r2SCAN meta-GGA predicts that Ag5Au2Al [Pbam] has a field gradient Vzz (Au) of -6.38 ×10²¹ V/m², a field gradient's asymmetry (Au) of 0.13, a quadrupole coupling size (Au) of 84.4 MHz and a highest NQR line (Au) of 42.3 MHz.
r²SCAN with HSE06 band edges predicts that a La atom occupying a Ba lattice site in BaZn3Sn4O12 [Im-3] (at the defect's most favorable μ limit) (remark: further charges may be stable; Its formation energy is below zero at every Fermi level, so either the crystal takes up this defect in bulk, or a competing phase that would limit it isn't listed) has a formation energy with Fermi level in mid gap of -1.80 eV.
r²SCAN with HSE06 band edges predicts that a vanadium atom occupying a Ti lattice site in TiSn2O4 [P42/mbc] (at the defect's most favorable μ limit) has a formation energy with Fermi level in mid gap of 0.12 eV.
r2SCAN meta-GGA predicts that a neutral vacancy on the Sb sublattice in famatinite Cu3SbS4 [I-42m] (under antimony-rich conditions) (remark: ends as Cu on Sb's site beside a vacancy of Cu) has a defect formation energy of 1.4 eV.
r²SCAN with spin–orbit coupling gives holes in CaRhIn4 [Pmma] (remark: The undoped crystal's own electrons and holes change the coefficient by 10 μV/K or more up to 10²⁰ per cm³ at 300 K, up to 10²¹ at 600 K and up to 10²¹ at 900 K, and the second set's often at heavier doping and lower temperature too. Those values hang on the overlap, and on giving electrons and holes the same relaxation time. HSE06 gives these bands no gap) a Seebeck coefficient at 300 K (doping 1e+18 per cm³) of 1 μV/K, a Seebeck coefficient at 300 K (doping 1e+19 per cm³) of 1 μV/K, a Seebeck coefficient at 300 K (doping 1e+20 per cm³) of 1 μV/K and a Seebeck coefficient at 300 K (doping 1e+21 per cm³) of 1 μV/K.
r2SCAN meta-GGA predicts that BaPtOsO6 [P312] has a spin wave stiffness of 106 meV Å² and an exchange stiffness of 0.62 pJ/m.
r²SCAN with spin–orbit coupling gives electrons in trigonal GST-147 (remark: The undoped crystal's own electrons and holes change the coefficient by 10 μV/K or more up to 10¹⁸ per cm³ at 300 K, up to 10¹⁹ at 600 K and up to 10²⁰ at 900 K, and the second set's often at heavier doping and lower temperature too. Those values, of which some even have their sign reversed, hang on the gap, and on giving electrons and holes the same relaxation time. r2SCAN usually makes a gap too narrow. HSE06 gives these bands a gap of 0.10 eV) a Seebeck coefficient at 600 K (doping 1e+18 per cm³) of 47 μV/K, a Seebeck coefficient at 600 K (doping 1e+19 per cm³) of -79 μV/K and a Seebeck coefficient at 600 K (doping 1e+20 per cm³) of -126 μV/K.
r²SCAN+rVV10 and r²SCAN predicts that ScPSe2S2 [P-1] has an electron polaron mass of 1.2 m_e.
r²SCAN with spin–orbit coupling predicts that holes in CuAuTeSe3 [P21/m] (remark: The undoped crystal's own electrons and holes change the coefficient by 10 μV/K or more up to 10¹⁹ per cm³ at 300 K, up to 10²⁰ at 600 K and up to 10²⁰ at 900 K, and the second set's often at heavier doping and lower temperature too. Those values, of which some even have their sign reversed, hang on the gap, and on giving electrons and holes the same relaxation time. r2SCAN usually makes a gap too narrow. HSE06 gives these bands a gap of 0.37 eV) has a Seebeck coefficient at 900 K (doping 1e+19 per cm³) of -6 μV/K.
r2SCAN meta-GGA gives Y2PtIn [P4/mmm] a field gradient Vzz (Pt) of 3.65 ×10²¹ V/m² and a field gradient's asymmetry (Pt) of 0.00.
r²SCAN with HSE06 band edges predicts that a vanadium atom occupying a Bi lattice site in SrBi6O4(PO4)4 [P-1] (2i Wyckoff site with reduced coordinates (0.33, 0.13, 0.51)) has a zero phonon line (hole capture at charge 0) of 2.48 eV, a relaxation energy (hole capture at charge 0) of 1.20 eV, a mean phonon energy (hole capture at charge 0) of 67 meV, a lower bound on the Huang Rhys factor (hole capture at charge 0) of 18.1, a classical barrier to nonradiative capture (hole capture at charge 0) of 0.34 eV and an emission peak if radiative (hole capture at charge 0) of 1.28 eV.
r2SCAN meta-GGA predicts that MgPtAu2 [P4/mmm] has a width of hyperbolic range of 0.00 eV.
r2SCAN meta-GGA predicts that Ca2Pd3AuGa4 [P-4m2] has a field gradient Vzz (Au) of 11.4 ×10²¹ V/m² and a field gradient's asymmetry (Au) of 0.00.
HSE06 hybrid DFT gives Se on Al's site in amorphous LaAlO3 (mean over sites) (remark: this method missed its lab check; a learned potential made the glass; only 3 of 6 sites gave a value) a vertical level above valence band (charge +3 to +2) of 4.52 eV and a vertical level below conduction band (charge +3 to +2) of 0.77 eV.
r2SCAN meta-GGA gives TaCrIr2 [P4/mmm] a field gradient Vzz (Ir) of 4.73 ×10²¹ V/m², a field gradient's asymmetry (Ir) of 0.74, a quadrupole coupling size (Ir) of 93.3 MHz and a highest NQR line (Ir) of 50.7 MHz.
r2SCAN meta-GGA gives Y12Co6Zn [Im-3] a shear modulus of 25.6 GPa and a universal anisotropy index of 0.12.